First-principles data

a free-standing (101) film of 5 cation layers cut from polar orthorhombic (Pca21) ZrO2, polar axis c, bare | HSE06 on r2SCAN+rVV10 geometries (remark: not checked against measurements; it may have no barrier to the lower form; only metastable; the k-mesh can miss a band edge) | ionization potential of the positively poled surface: 5.81 eV | IP on the negative side of the polarization: 7.32 eV | electron affinity (positive polarization face): 1.33 eV | electron affinity of the negative polar surface: 2.84 eV | computed bandgap energy (counting any surface states): 4.48 eV
a free-standing (001) film of 6 cation layers cut from monoclinic (P21/c) ZrO2, 2×1 cell, bare, doped with 2 Sm for Zr and 1 O vacancy per 54 Å² cell, dopants in the middle layers | r2SCAN+rVV10 (remark: not checked against measurements; the doped film is only metastable; the k-mesh can miss a band edge; 4f levels left out) | ionization potential (IP) at the face with the higher vacuum level: 8.14 eV | surface ionization potential on the side where the vacuum level lies lower: 7.55 eV | electron affinity of the surface with the higher vacuum level: 4.51 eV | electron affinity (EA) on the lower-vacuum-level side: 3.93 eV | computed bandgap energy (counting any surface states): 3.62 eV
isolated slab with 6 metal-atom layers built from bulk P21/c ZrO2 in the (111) orientation, no adsorbates, 1 Ti_Zr per 49 Å² supercell, dopants in the outermost cation plane | one-shot HSE06 on r2SCAN+rVV10 orbitals and geometries (remark: not checked against measurements; the k-mesh can miss a band edge) | ionization energy (IE) on the side nearer the dopant atoms: 8.17 eV | ionisation potential of the surface furthest from the dopants: 7.87 eV | electron affinity E_ea of the film face nearer the dopant atoms: 2.74 eV | electron affinity of the far surface: 2.44 eV | computed bandgap energy (counting any surface states): 5.43 eV
isolated slab with 6 metal-atom layers built from bulk P21/c HfO2 in the (-111) orientation, with 2 H2O taken up on each face, doped with 2 N for O and 1 O vacancy per 44 Å² cell, dopants in the middle layers | one-shot HSE06 on r2SCAN+rVV10 orbitals and geometries (remark: not checked against measurements; sensitive to the arrangement of H; the k-mesh can miss a band edge) | ionization potential (IP) at the face with the higher vacuum level: 7.13 eV | surface ionization potential on the side where the vacuum level lies lower: 6.83 eV | electron affinity of the surface with the higher vacuum level: 2.58 eV | electron affinity (EA) on the lower-vacuum-level side: 2.27 eV | computed bandgap energy (counting any surface states): 4.55 eV